{"formula": "orthorhombic Sc₃BO₆", "sg": "Cmc2₁", "xc": "HSE06", "computed band gap Eg [eV]": 5.62}
{"formula": "triclinic Li₈TaO₆", "sg": "P1̄", "xc": "HSE06", "computed band gap Eg [eV]": 1.72}
{"formula": "cubic Li₃UN₃", "sg": "Pm3̄m", "xc": "HSE06", "computed band gap Eg [eV]": 1.01}
{"formula": "SrO2", "sg": "C2/c", "xc": "HSE06", "computed band gap Eg [eV]": 5.20}
{"formula": "tetragonal YOBr (yttrium oxybromide)", "sg": "P4/nmm", "xc": "r²SCAN", "computed band gap Eg [eV]": 5.09}
{"formula": "X1-lanthanum oxyorthosilicate", "lab value": "optical gap 4.94 eV (undoped, indirect Tauc plot, diffuse reflectance)", "xc": "r²SCAN", "computed band gap Eg [eV]": 5.10}
{"formula": "monoclinic Cs₂SiTe₃", "sg": "C2/m", "xc": "DD-r²SCANH with spin-orbit coupling", "computed band gap Eg [eV]": 2.50}
{"formula": "monoclinic Hg₂SiSe₄", "sg": "Pc", "xc": "HSE06", "computed band gap Eg [eV]": 1.69}